Calculated properties

When InGaZnO4 (R3m) with Nb on 25% of the In sites (3.1×10²¹ cm⁻³) (crystal with Ga and Zn in separate layers, periodic array of neutral dopants, at the undoped r2SCAN lattice, site symmetry 3m, no spin-orbit coupling) is calculated with LAK on r²SCAN geometries (remark: not checked against measurements; another form is close in energy, and other methods may prefer it; its carriers are neither clearly free nor bound; the conduction band edge is ill-defined), the change in energy on doping of the lowest component of the split majority-spin conduction band edge is 0.133 eV, the spectral weight carried by the lowest component of the split majority-spin conduction band edge is 82 %, the dopant-induced energy shift of the second-lowest level arising from conduction-band-edge splitting in the majority-spin channel is 0.670 eV and the spectral weight of the second-lowest level into which the conduction band edge splits (majority spin) is 12 %.
When MoF6 adsorbed on amorphous Si3N4 with 4.3 F and 4.3 NH per nm² (1.16 nm² cell, gas at 10 Pa) is calculated with transition-state theory on HSE06-D3(BJ)//r²SCAN+rVV10 (remark: not checked against measurements; one patch of a glass that a learned potential made; the slab has a lower form), the log₁₀ of the equilibrium fractional surface coverage of the undissociated molecule at 250 °C, reactions excluded is -10.7.
We ran HSE06-D3(BJ)//r²SCAN+rVV10 on the reaction BH2* + H* → BH* + H2(g) (elimination from an adsorbed fragment; the group's H leaves with the other site's H, and its B atom bonds to that site) at two bonded surface atoms (Si-BH2 and Si-H) on otherwise H-terminated Si(110) (simulation cell of area 1.25 nm²) (remark: not checked against measurements) and found that its reaction energy ΔE with the products at infinite separation is 2.04 eV, its reaction energy (to the adsorbed products, before desorption) is 1.98 eV and its E_des of the gas-phase product is 0.06 eV.
When the reaction Hf(NMe2)4 → Hf(NMe2)3* + NMe2* (Hf(NMe2)4 = tetrakis(dimethylamido)hafnium) at a full inhibitor layer of butylphosphonic acid (bound by BuPO3H2 + OH* → PC4H10O3* + H2O; 5.6 per nm²) on Cu2O(100) model of the Cu native oxide, with 5.6 bridging OH sites per nm² (at a gas pressure of 10 Pa, in a 1.43 nm² simulation cell) is calculated with transition-state theory on rev-vdW-DF2//r²SCAN+rVV10 (remark: not checked against measurements; a surface atom is drawn up, over an unknown barrier; an inhibitor lifts off the surface, over an unknown barrier; from a constrained structure, not a true saddle; includes a rearrangement of the surface; its electronic state is in doubt; with estimated vibrations), the log10 of the rate constant from the adsorbed state in s⁻¹ at 250 °C is -46.5.